Simulation summary

We ran r2SCAN+rVV10 on the InSb2Te4 (10-110) surface in R-3m (top layer Te, then Sb) and found that its change in distance of the outermost Te atoms from the slab midplane on relaxation is -0.03 angstrom.
We ran r2SCAN+rVV10 on the Bi2In4S9 (101) surface in P21/m (top layer Bi, then S) and found that its change in distance of the outermost Bi atoms from the slab midplane on relaxation is -0.21 angstrom.
When the TiV2N (101) surface in P4/nmm (top layer TiV, then N) is calculated with r2SCAN, the change in distance of the outermost V atoms from the slab midplane on relaxation is -0.09 angstrom and the change in distance of the outermost Ti atoms from the slab midplane on relaxation is -0.22 angstrom.
We ran r2SCAN+rVV10 on the TlYTe2 (0001) surface in R-3m (top layer a half layer of Tl, then Te) and found that its change in distance of the outermost Tl atoms from the slab midplane on relaxation is -0.38 angstrom.
When the InSiS3 (0001) surface in P-31m (top layer 3 S, then Si) is calculated with r2SCAN+rVV10, the change in distance of the outermost S atoms from the slab midplane on relaxation is 0.00 angstrom.
We ran r2SCAN on the Ba3SrRu2O9 (010) surface in C2/c (top layer 2 Ba (out of Ba2Ru2), then 2 O, 2 O, 2 Ru (out of Ba2Ru2) and 4 O) and found that its change in distance of the outermost Ba atoms from the slab midplane on relaxation is -0.28 angstrom.
When the (100) surface of Ag2SiS3 in Cmc21 (ending in AgS over SiS) is calculated with r2SCAN, the change in distance of the outermost Ag atoms from the slab midplane on relaxation is -0.51 angstrom and the change in distance of the outermost S atoms from the slab midplane on relaxation is 0.07 angstrom.
We ran r2SCAN on the ScVPt2Sn2 (010) surface in Pmn21 (top layer ScSn, then Pt) and found that its change in distance of the outermost Sn atoms from the slab midplane on relaxation is 0.08 angstrom and its change in distance of the outermost Sc atoms from the slab midplane on relaxation is -0.01 angstrom.
When the triclinic CoV2O6 (100) surface (top layer 2 O, then O, 2 V and 2 O) is calculated with r2SCAN+U, the change in distance of the outermost O atoms from the slab midplane on relaxation is 0.28 angstrom.
When the DyIr2B2 (010) surface in Fddd (top layer B, then DyIr2) is calculated with r2SCAN, the change in distance of the outermost B atoms from the slab midplane on relaxation is -0.12 angstrom.
We ran r2SCAN on the (100) surface of Zr3AuIn2 in P4/mmm (ending in half a plane of AuIn2 over 3 Zr) and found that its change in distance of the outermost Au atoms from the slab midplane on relaxation is -0.01 angstrom and its change in distance of the outermost In atoms from the slab midplane on relaxation is -0.09 angstrom.
When the full-Heusler Co2FeGa (100) surface (top layer a half layer of FeGa, then 2 Co) is calculated with r2SCAN, the change in distance of the outermost Ga atoms from the slab midplane on relaxation is -0.11 angstrom and the change in distance of the outermost Fe atoms from the slab midplane on relaxation is -0.17 angstrom.